ThGeO4 [I41/amd], at 300 K / r²SCAN / a-axis lattice thermal conductivity 11 W/m·K / κL along b 11 W/m·K / c-axis lattice thermal conductivity 12 W/m·K